DFT results

the gas-phase reaction Hf(MeCp)I3 → Hf(MeCp)I2 + I by a collision-limit estimate on r2SCAN-D4//PBE0-D3(BJ) (remark: not checked against measurements) → log10 of an upper bound on the high-pressure rate constant in s⁻¹ (200 °C) -19.1, log10 of an upper bound on the high-pressure rate constant in s⁻¹ (300 °C) -12.7, log10 of an upper bound on the high-pressure rate constant in s⁻¹ (400 °C) -8.2
the reaction CCO* → C2* + O* on Ru(0001) precovered with 13.8 O per nm², 1.02 nm² cell by RPBE//rev-vdW-DF2 (remark: not checked against measurements) → reaction energy (each species adsorbed separately) 4.19 eV
one Sb atom on free-standing monolayer 1H-TaS2 with two S vacancies, one in each face and as close as they can be, where it lands by rev-vdW-DF2 (remark: the same calculation in r2SCAN+rVV10 missed its lab check) → distance from the sheet's mid-plane 2.35 Å
NiAl (space group Pm-3m), free-standing 1.29 nm thick (100) film, 9 atomic layers, both faces Al-terminated, with 6.1 O atoms/nm² adsorbed in an ordered layer on the top face by r2SCAN meta-GGA (remark: this method missed its lab check on elements' work functions) → work function (mean of the top and bottom faces) 4.69 eV